DFT results

| Compound | Space group | Theory | Result |
|---|---|---|---|
| BaYCuTe2Se | Cmcm | r²SCAN+rVV10 shifted to the HSE06 gap | refractive index at 589 nm (along a) 3.14; refractive index at 589 nm (along b) 3.21; refractive index at 589 nm (along c) 3.08 |
| Tb2CrN4 | P21/m | r²SCAN shifted to the HSE06 gap | refractive index at 589 nm (along b) 2.88; refractive index at 589 nm (at 46° from a) 2.98; refractive index at 589 nm (at 27° from c) 3.07 |